Calculated properties

Within PBEsol, Cu3Se2 [Cmm2] (-1.2% biaxial strain parallel to (001)) is found to have a density of states within about 0.2 eV of the Fermi level of 0.819 states/eV per atom.